Calculated properties

Compound, Space group, System, Functional, Remark, Result, experiment
NbMoN₂, "P3̄m1, no. 164", under biaxial strain of -0.8% in the (0001) plane, PET-OMat-S (machine-learned potential), -, atomic volume 10 A^3/atom, -
gallium(II) sulfide (GaS), "P6̄m2, no. 187", -, PBE+D3(BJ), -, "lowest zone-centre optic mode frequency (negative when imaginary) 26.05 cm-1; orientationally averaged electronic relative permittivity ε_r,∞ 6.588", "GaS (hexagonal, P63/mmc): electronic permittivity = 5.3 (along c)"
ZrSi₂N₄, "Pm, no. 6", -, PBE, doubtful, hole effective mass (harmonic mean over directions) 1.583 m_0, -
Fe₂NiB₃, "Cmcm, no. 63", under biaxial strain of -3% in the (001) plane, PBE, -, net spin moment 0.2 μB/atom, -
NaCaLaCl₆, "P312, no. 149", -, PET-MAD-S 1.6 (machine-learned potential), -, bulk modulus 27 GPa, -
iron monosilicide (FeSi), "P6₃/mmc, no. 194", atoms initially in the NiAs-type arrangement, PBEsol, -, density of states within about 0.2 eV of the Fermi energy 0.903 states/eV per atom; avg. Fermi velocity v_F 3.178 10⁵ m/s; spin polarisation in the vicinity of the Fermi level 13.16 %; total-energy difference E − E_P213 179.7 meV/atom, -
Li7TaO6, R3, "+1.5% uniaxial strain along [1-100], other dimensions held", PBEsol, -, average nearest-neighbour interatomic distance 1.932 angstrom; minimum first-shell distance around Ta 1.987 angstrom; longest Ta bond length in the first coordination shell 2.037 angstrom, -
ordered Sn₀.₂₅Si₀.₇₅O₂, "C2, no. 5", -, r2SCAN, doubtful, hole effective mass (harmonic mean over directions) 4.825 m_0, -